Fe6Cu3PdIr2 (P4/mmm) was studied in DFT-HSE06, where its theoretical bandgap equals 0.00 eV. NaNbTe2 (No. 187) was studied in HISS+SOC, where its theoretical bandgap equals 0.53 eV. Al2CuTi3 (No. 164) was studied in BLYP, where its theoretical bandgap equals 0.00 eV. Within PBEsol+DMFT, Cr5Ir (No. 123) (-1.5% equibiaxial strain in (001)) is found to have a theoretical bandgap of 0.00 eV.